First-principles data

zincblende GaAs, interstitial Ag (Agᵢ) by DD-RSH-CAM → distance from the Ag atom to its nearest neighbour, Ga (charge +1) 2.61 Å